Within ωB97M-V//r2SCAN+rVV10, the reaction La* + BF3(g) → [1 B in La's place]* + LaF3(g) at a top La atom (originally bonded to 6 O) on adsorbate-free hexagonal La2O3(0001) surface (1.20 nm² surface cell) (remark: not checked against measurements) is found to have a calculated reaction energy of the conversion reaction of 1.90 eV.